At the DFT-r2SCAN level, a freestanding NW (wire axis ∥ [001], D = 1.02 nm) of MoSi₂ (I4/mmm) (periodic Mo₁₆Si₃₂ cell of 48 atoms, current parallel to the wire at 300 K, weighted by atomic-sphere projections) (remark: the k-mesh may miscount a channel) shows a proportion of the total ballistic conductance G_bal on atoms with reduced coordination of 91.0 %.
According to B2GP-PLYP-D3(BJ)//ωB97X-D3(BJ), the gas-phase dissociative electron attachment e⁻ + MoCl3(OEt) → MoCl2(OEt)⁻ + Cl (remark: not checked against measurements) has an Eth (thermochemical, 0 K) of 1.87 eV.
According to DFT-r2SCAN, P21/c HfO₂ (+3% biaxial strain relative to the polar phase's (001) plane, lowest-energy orientation for this phase) (remark: not checked against measurements) has an energy referenced to the polar Pca21 film of -127.9 meV per formula unit.
According to r2SCAN+rVV10, a Cl atom (bonded to 3 Co of the surface) of the adsorbed product of the step HfCl4 → HfCl3* + Cl* on bare Co(0001) (coverage 1.19 per nm²) (remark: the product may have lower forms) has a distance from Cl to the nearest surface Co atom of 2.31 angstrom, a longest adsorbate–surface Cl–Co bond of 2.37 angstrom and a Δz above the uppermost heavy atom of the adsorbate-free surface of 1.9 angstrom.
According to PBE0-D3(BJ)/SMD//B3LYP-D4 with no outer waters and a literature proton hydration energy, the aqueous half-reaction [MoO(H2O)5]²⁺ + e⁻ ⇌ [Mo(OH)2(H2O)4]⁺ (remark: the same calculation in ωB97M-V/SMD missed its lab check; the method's mean absolute error on like measurements is 0.38 V) has a standard electrode potential vs SHE of -0.12 V.
According to DFT-HSE06, the nitrogen-on-oxygen substitutional defect in InGaZnO₄ (amorphous, 3 K/ps cooling) (O site originally coordinated by two Ga at 1.84 and 1.86 Å and one In at 2.20 Å) (remark: a learned potential made the glass; not checked against measurements, and a related check on crystals missed; a single hole may be bound too weakly; one site in one model; includes a lasting rearrangement of the glass) has an effective electron–electron correlation energy U of 0.00 eV.
At the ωB97X-D3(BJ) level, gaseous WO2Me2⁻ (doublet, anion of: dimethyldioxotungsten) shows a zero-point vibrational energy of 2.064 eV.
According to r2SCAN+rVV10, the reaction Si-Si + H2 → Si-H + H-Si of one molecule with one Si-Si bond in amorphous Si₄₀C₄₄H₆₀ (SiC:H, [H] = 42 at.%) (at one 2.49 Å bond picked for a low product, with the attacked Si bonded to 3 C and 1 Si, and the leaving Si to 1 H, 2 C and 1 Si at angles of 96°, 107° and 119° to the bond, with the molecule beside it, before it reacts) (remark: the glass is a bond-switching model) has a Bader effective charge of the Si being attacked of 1.96 e, a QTAIM charge of the leaving Si atom of 2.10 e, a Bader charge of the molecule's attacking hydrogen of 0.02 e and a Bader effective charge of the H atom that undergoes transfer of -0.07 e.
At the DFT-r2SCAN level, the vacancy-mediated Mo self-diffusion jump in Mo (Im3̄m) (jump vector (0.5, 0.5, 0.5) in fractional coordinates, jump length 2.73 Å) (remark: not checked against measurements) shows a saddle-point energy relative to the initial state of 1.41 eV.
At the PBEsol on HSE06 geometries level, a Cᵢ center in beta-Si₃N₄ (net charge 0, S = 1 spin state, roughly Cs-symmetric) (remark: such values missed their lab check; not corrected for spin contamination; values under 150 MHz may be the supercell's) shows a DSS of 33670 MHz and a spin-spin ZFS parameter abs(ESS) of 86 MHz.
At the DFT-PBEsol level, the {100}-microfaceted close-packed step (A step) on the (111) surface of CoSi₂ (C1 (fluorite) structure, non-reconstructed stepped (223) surface, whole Si-Co-Si sandwich outermost, stoichiometric one-layer steps between 15.2 Å terraces, energetically second most favourable edge in PBEsol halfway between the chemical potential limits, edge coordination down to 5 at Si) (remark: the same calculation in r2SCAN+rVV10 missed its lab check) shows a step formation energy E_step per unit cell along the step of 1203 meV and a formation energy per unit length of step edge of 320.1 meV/Å.
According to RPBE//rev-vdW-DF2, the reaction Ir(acac)(CO)2* → Ir(acac)(CO)* + CO* on Ir(111) precovered with 5.0 O per nm² (1.61 nm² cell, acac: acetylacetonate) has an ETS − EIS, with the adsorbed reactant as initial state of 0.41 eV, an energy of the activated complex relative to the reactant in the gas phase of 0.11 eV and a transition-state destabilisation relative to the clean surface, both energies referenced to the gas (positive = less stable) of 0.29 eV.
At the harmonic transition-state theory on optB88-vdW//rev-vdW-DF2 level, the reaction Hf(N(CH3)2)2(NH)* → Hf(HN(CH3)2)(N(CH3)2)N* on Hf/N-terminated HfN(100) (remark: the same calculation in rev-vdW-DF2 missed its lab check on barriers; the program warned about an electronic state) shows a log10(kf/s⁻¹) at 200 °C of -5.8, a log10(kf/s⁻¹) at 300 °C of -2.4, a log10(kf/s⁻¹) at 400 °C of 0.1 and a log10(k_rev/s⁻¹) at 300 °C of 8.0.
According to rev-vdW-DF2, ZrI adsorbed on Si-terminated ZrSi2(021) (axes c < a < b) has a d_min(Zr–Si), adsorbate Zr to surface Si of 2.64 angstrom, a shortest Zr-Zr bond length at the adsorbate/surface interface of 3.10 angstrom and an intramolecular Zr–I bond length of the adsorbed species of 2.74 angstrom.
According to DFT-HSE06, Sb substituting for W in free-standing monolayer 2H-WS₂ has a stable defect charge q (EF = midgap) of -1 e, a highest stable charge state of 1 e and a lower end of the range of stable charges of -1 e.
According to PBEsol ΔSCF on r2SCAN+rVV10 geometries, a surface Al atom (bonded to 3 N, and to F of the adsorbate; 0.1 Å above the adsorbate-free surface's top heavy atom) beside reacted CF2 (split into CF (on Al and N) and F (on Al)) on bare AlN (101̄0) substrate (1.08 nm⁻² coverage) (remark: its lab check passed, but had no case like this; other products may be lower) has an EB(Al 2p3/2) − EB(substrate Al 2p3/2) of 0.82 eV.
According to DFT-r2SCAN, the W-B pair (W on Cu's site and interstitial B) in Cu (Fm-3m) (108-site supercell, 2.04 Å apart, sharing 4 host neighbours, B beside 5 Cu) has a shortest B-Cu interatomic distance of 1.91 angstrom.
At the DFT-r2SCAN level, Si₃Ge (P-4m2) doped with boron to 3.8×10²⁰ cm⁻³ (3.12% of the germanium sites) (long-range-ordered alloy, regularly spaced neutral dopants, constrained to the pristine r2SCAN cell, no SO coupling) (remark: the same calculation in HSE06 missed its lab check) shows a rigid-band m*_opt of the dopant-free host at matched hole concentration of 0.324 m_0 and an unscreened ħω_p (undoped host, rigid bands, same hole concentration) of 1.27 eV.
According to r2SCAN-D4//PBE0-D3(BJ), the gas-phase reaction GaEt3(CO) → GaEt3 + CO (remark: this method missed its lab check) has a bond strength as the dissociation enthalpy at T = 298 K of 24.8 kJ mol⁻¹.
At the rev-vdW-DF2//r2SCAN+rVV10 level, the reaction Ni* + 2 Cl* + NH3(g) → Ni vacancy + NiCl2(NH3)(g) at a top Ni atom (originally bonded to 5 Cl) on NiCl2(10-14) (1.44 nm² cell) (remark: not checked against measurements) shows an overall reaction energy per atom removed of 1.70 eV.
According to PBEsol + non-self-consistent spin-orbit coupling on rescaled r2SCAN geometries, a freestanding 1.12-nm-thick (101̄0)-oriented thin film of Pd₂Si (P6̄2m) (14 atomic planes, Pd termination top and bottom, bulk-truncated d12(Pd–Si) = 0.34 Å, 300 K, I ∥ [0001]) (remark: not checked against measurements) has a Sharvin conductance per width GSh/W at a Fermi-level offset of -0.2 eV of 5.45 G₀/nm, a Sharvin conductance per width GSh/W at a Fermi-level offset of -0.1 eV of 4.43 G₀/nm, a Sharvin conductance per width GSh/W at a Fermi-level offset of +0.1 eV of 5.62 G₀/nm and a Sharvin conductance per width GSh/W at a Fermi-level offset of +0.2 eV of 5.60 G₀/nm.
At the RPA@r2SCAN on r2SCAN+rVV10 geometries level, polar orthorhombic (Pca21) ZrO₂ (coherent (nucleation-free) switching via the tetragonal phase, (001) film, -3% biaxial strain) (remark: not checked against measurements) shows an energy barrier for polarization reversal of 48.0 meV per formula unit.
According to scalar-relativistic CCSD(T), an isolated pair of neutral Zn and Br atoms (lowest electronic state found, head-on collision, by centre-of-mass energy) (remark: not checked against measurements) has a r_min at 1000 eV of 0.589 angstrom and a r_min at 3000 eV of 0.4093 angstrom.
At the DFT-PBEsol level, a 2-atom Rh cluster on Ru(0001), with a full layer of H in fcc hollows (lowest-energy isomer located, incl. any surface reaction) (remark: the same calculation in r2SCAN+rVV10 missed its lab check; it reacts with the surface, and a lower structure may well be missing) shows an Eb/n relative to isolated adatoms (positive = attractive) of 0.48 eV, an E_form per atom (vs. bulk metal) of 1.32 eV and an Eb/n relative to isolated gas-phase atoms (positive = bound) of 5.36 eV.
At the r2SCAN+rVV10 level, Y-substituted wurtzite Al₀.₇₅Sc₀.₂₅N (8.33% cation-site substitution) (film orientation (0001), -2% biaxial strain, Al₃₂Sc₁₂Y₄N₄₈ simulation cell, one quasi-random structure) (remark: not checked against measurements) shows an ε⊥(0) relative to c at fixed strain of 9.54 and a low-frequency dielectric constant for E ∥ c, clamped cell of 12.16.
According to r2SCAN+rVV10, wurtzite AlN with Si on 4.17% of the cation sites and C on 4.17% of the anion sites (zero pressure, one Al₄₆Si₂C₂N₄₆ SQS) has a mass density of 3.277 g/cm3, an effective polar phonon frequency perpendicular to the c axis of 681 cm-1 and an effective polar phonon frequency along the c axis of 622 cm-1.
According to RPBE on r2SCAN+rVV10 geometries, tetragonal (P4mm) KNbO₃(001) sandwiched between SrO-terminated SrMoO₃(001) electrodes under short-circuit conditions (tFE = 17 cation layers, NbO₂-terminated, cubic perovskite SrMoO₃ strained to the FE lattice, sharp interfaces, single domain) (remark: the same calculation in HSE06 missed its lab check; sensitive to the k-mesh; carriers spilled into the film in r2SCAN+rVV10, so barriers and fields reflect a pinned band edge, not the interface; rough, as the potential in the film isn't linear) has an n-type SBH (polarization away from the interface) of -0.39 eV, an electron Schottky barrier height with polarization pointing toward the interface of -0.40 eV, a hole Schottky barrier height with polarization pointing away from the interface of 2.01 eV and an EF − EV at the interface that the polarisation points towards of 2.02 eV.
According to rev-vdW-DF2//r2SCAN+rVV10, MoO2Cl2 adsorbed on a full inhibitor layer of (dimethylamino)trimethylsilane (bound by SiMe3(NMe2) + H* → SiC3H9* + C2H7N; 2.7 per nm²) on W native oxide, modeled as a-WO₃ with 4.1 OH/nm² (cell footprint 1.46 nm²) (remark: not checked against measurements; one patch of a glass that a learned potential made) has an adsorption energy for molecular (undissociated) adsorption, negative if favourable of -0.34 eV.
According to DFT-PBEsol, ZrO₂:Er (Pca2₁, 6.25% cation-site substitution, 1.56% of O sites vacant for charge balance) ((111) film with εxx = εyy = -2% in the film plane, one quasirandom Zr₃₀Er₂O₆₃ supercell, monodomain, index 1 for the long axis, index 3 for the polarization direction relative to fluorite) (remark: not checked against measurements) has a stiffness coefficient C44 of 77 GPa, a stiffness coefficient C55 of 79 GPa and a stiffness coefficient C66 of 113 GPa.
According to DFT-PBEsol, cation-anion co-doped m-ZrO₂ (P21/c), Ta on 6.25% of cation sites, N on 3.12% of anion sites (zero pressure, one Zr₃₀Ta₂O₆₂N₂ SQS) (remark: not checked against measurements) has a one third of the trace of the optical dielectric tensor of 5.48.
At the r2SCAN with semicore states level, a Zn atom (bonded to 4 O at 1.90 to 1.94 Å) in amorphous In-Ga-Zn-O (In:Ga:Zn = 3:1:2) (defect-free, melt-quenched sample 5) (remark: such values missed their lab check; a learned potential made the glass) shows a C_Q (e²qQ/h) of ⁶⁷Zn of 13.9 MHz.
According to PBE0-D3(BJ)//ωB97X-D3(BJ), the gas-phase ion-pair formation e⁻ + Si(OMe)2(OiPr) → Si(OMe)(OiPr)⁺ + OCH3⁻ + e⁻ (remark: not checked against measurements) has an Eth (thermochemical, 0 K) of 9.58 eV.